Calculated properties

Zn2RuPa in P2_1/m, No. 11 by DFT (r2SCAN) → n(Pa 6d) per atom summed over filled states 3.6, Pa 6d-band center vs. E_F (occupied states) -2.95 eV, n(Pa 5f) per atom summed over filled states 1.8, Pa 5f-band center vs. E_F (occupied states) -1.65 eV, n(Ru 4d) per atom summed over filled states 7.4, Ru 4d-band center vs. E_F (occupied states) -2.81 eV